Simulation summary

Q: What does PBEsol give for SrCaZn (space group No. 129)?
A: The volume is 33 Å³ per atom.

Q: What does HSE06 give for Ba3SrAg4Se6 (space group No. 8) (-1.5% isotropic strain within the (100) plane) (remark: without LO-TO splitting)?
A: The highest zone-center phonon is 177 cm⁻¹.